First-principles data

r2SCAN+D4 run on ordered Cs₁.₅Rb₀.₅CuP in #6, neutral Rb-site vacancy, 32-atom cell (remark: doubtful: the moment doesn't fit the electron count, so bands are partly filled on this k-mesh) finished: total magnetic moment per cell = 0.841 μ_B, highest spin moment of any atom = 0.047 μ_B
PET-OMat-S (machine-learned potential) run on InPt₄Hf in #11, Fe substituting for Pt (next to 3 Hf, 1 In and 8 Pt), 1 in 16 finished: substitution energy = 1.1 eV
HSE run on CuNbTe₂ (001) surface in #11, 6.9 Å film (remark: doubtful: it includes the strain energy of another functional's geometry) finished: surface energy γ = 0.4 J/m²
rMS-RPBEl run on RhLaPF in #129 (remark: doubtful: it includes the strain energy of another functional's geometry) finished: formation energy from the elements = -2.1 eV per atom